DFT results

aqueous cleavage of the Hf-O bond of Hf(OH)3-OAl(OH)2(H2O) (a cluster model of doped or mixed HfO2) by H2O2 (keeping its O-O bond), 3 further explicit waters, etchant at 1 mol/L, a path on which the metal first binds the new group; ωB97M-V/SMD//B3LYP-D4 (remark: this method missed its lab check; includes the metal's uptake of water; the metal may hold too few waters; forms with a further bridge, which can be much lower, were left out); electronic energy of the third intermediate relative to the separated reactants (with the bond whole and a new group other than water on the metal): -170.3 kJ/mol; E_elec rel. to isolated reactants (TS4, Hf-O breaking): -110.0 kJ/mol; electronic energy change from the isolated reactants to the product complex: -126.9 kJ/mol
product complex of the gas-phase protolysis Al(CH3CH(CH3)O)(CH3)2 + HCOOH → Al(HCOO)(CH3)2 + CH3CH(CH3)OH, singlet; ωB97X-D3(BJ); r_H–O (bond formed during the reaction): 1.02 Å; H-O Mayer bond order (bond formed by the reaction): 0.77
CuAl (C2/m), random substitution of aluminum by copper, 12.0 per 100 lattice sites, or 24% of the Al sites; PBEsol (remark: a cell changed shape, which a film might not allow); typical nearest-neighbour Al–Al separation: 2.84 Å; typical nearest-neighbor distance from Al to Cu: 2.43 Å; typical nearest-neighbour Cu–Cu separation: 2.47 Å
B3 AlAs, In_Al; r2SCAN with HSE06 band edges; only stable charge state: 0.00 e
gas-phase dissociative ionization e⁻ + W(CO)5(NCMe) → W(CO)4(NCMe) + CO⁺ + 2 e⁻, NCMe: acetonitrile; B2GP-PLYP-D3(BJ)//ωB97X-D3(BJ) (remark: not checked against measurements); thermodynamic threshold energy at 0 K: 15.94 eV
low-density amorphous SiO2, one He atom, at one cell's bottleneck, in a ring of 8 Si and 8 O atoms, centred 2.31 Å from the nearest atom of the undisturbed glass, closest contact He to O 2.44 Å; r2SCAN on r2SCAN+rVV10 geometries (remark: not checked against measurements; the glass is a bond-switching model); bottleneck energy of the easiest permeation path through the glass, relative to the permeant in vacuum: 0.16 eV; activation energy for diffusion, from the most stable site to the top of the easiest path through the glass: 0.17 eV
adsorbed SiH4 on a NiSi(111) surface terminated by nickel and silicon and already carrying 1.9 acetylacetonate ligands per square nanometer, 1.54 nm² cell, acac: acetylacetonate; rev-vdW-DF2 (remark: this method missed its lab check on clean surfaces); adsorption energy E_ads (negative = bound): -0.31 eV
gaseous B(OH), name: hydroxoboron; B2GP-PLYP-D3(BJ)//ωB97X-D3(BJ) (remark: not checked against measurements); VIE: 9.77 eV; adiabatic IP: 9.53 eV